Calculations on KPdCrF6 [R3] with r2SCAN meta-GGA yield a heat of formation of -2.54 eV/atom.